At the r²SCAN level, CoMnTiGe(110) surface (F-43m) (thickness t = 8.1 Å) (remark: doubtful) shows a net spin moment of 0.8 μB/atom.

According to TASK, the (11-20) surface of KGdTe2 (R-3m) (8.9 Å film) has a net spin moment of 1.8 μB/atom.

According to r²SCAN, TlPd2Ni (P4/mmm) has a net spin moment of 0.2 μB/atom.

According to WC, AlCo2Zr (Pm-3m) has a net spin moment of 0.2 μB/atom. As measured, AlCo2Zr (L2_1, Fm-3m) has a saturation moment per atom of 0.152 μB.

At the HSEsol level, Al2Pd6Pt3Ni5 (C2) (remark: doubtful) shows a net spin moment of 0.3 μB/atom.

According to PBEsol, Ni2PdPtFe6(110) surface (P4mm) (thickness t = 3.7 Å) has a net spin moment of 2.0 μB/atom.

At the r²SCAN level, VKF2Cl2 (P4/mmm) shows a net spin moment of 0.3 μB/atom.

According to HSE06, Fe4ScAs2 (P42/mnm) has a net spin moment of 1.5 μB/atom.

At the PBEsol level, the (100) surface of Mn2FeCo (I4/mmm) (6.9 Å film) (remark: doubtful) shows a net spin moment of 0.6 μB/atom.

According to TASK, Al2AuCo2IrMn2 (P-4m2) has a net spin moment of 1.3 μB/atom.

According to PBEsol, Ni2Co3Ir(11-20) surface (P3m1) (thickness t = 7.7 Å) has a net spin moment of 1.2 μB/atom.

At the AM05+U level, MnRbCsI6 (F-43m) shows a net spin moment of 0.4 μB/atom.

At the HSE06 level, Co2B (I4/mmm) shows a net spin moment of 0.7 μB/atom. As measured, Co2B (I4/mcm) has a saturation moment per atom of 0.507 μB (printed per 3d atom).

According to PBEsol, Ta2TiTe4(110) surface (C2/m) (thickness t = 3.5 Å) has a net spin moment of 0.3 μB/atom.

At the PBEsol level, VFe2Pt2 (C2/m) (remark: doubtful) shows a net spin moment of 0.9 μB/atom.

At the PBEsol level, Co3V(0001) surface (R-3m) (thickness t = 19.9 Å) (remark: doubtful) shows a net spin moment of 0.2 μB/atom.

At the HSE03 level, orthorhombic CuGeO3 (remark: not the ground state) shows a net spin moment of 0.2 μB/atom.

At the LDA level, VNb2Se4 (C2/m) (remark: not the ground state) shows a net spin moment of 0.3 μB/atom.

At the HISS level, Dy2O2S (P-3m1) shows a net spin moment of 2.0 μB/atom.

According to HSE06, CoRhCaP2(100) surface (I-4m2) (thickness t = 7.8 Å) has a net spin moment of 0.1 μB/atom.

At the r2SCAN+rVV10 level, Al3CoRhIr(110) surface (P4mm) (thickness t = 8.3 Å) shows a net spin moment of 0.1 μB/atom.

According to HSE06, FeLa2MgS6 (R-3) has a net spin moment of 0.2 μB/atom.

According to PBEsol, Cu4Ni5 (I4/mmm) (remark: doubtful) has a net spin moment of 0.1 μB/atom.

At the HISS level, Cd12Gd3La (P-6m2) shows a net spin moment of 1.4 μB/atom.

At the PBEsol+SOC level, Cr3WTi2 (P4/mmm) shows a net spin moment of 0.2 μB/atom.

At the AM05 level, MnPdNi (P-6m2) shows a net spin moment of 1.5 μB/atom.

According to PBEsol, CoIrGe2(110) surface (Fm-3m) (thickness t = 4.2 Å) has a net spin moment of 0.0 μB/atom.

According to HSE12s, In5LiPr (P4/mmm) has a net spin moment of 0.3 μB/atom.

At the HSE06 level, TiCrCN (P4mm) shows a net spin moment of 0.6 μB/atom.

At the PBEsol level, NpOS(100) surface (P4/nmm) (thickness t = 5.6 Å) shows a net spin moment of 1.0 μB/atom.

At the PBEsol level, the (001) surface of RhCo (P2/m) (12.6 Å film) shows a net spin moment of 1.1 μB/atom.

According to TASK, RuFeIr4 (Pmmm) has a net spin moment of 0.5 μB/atom.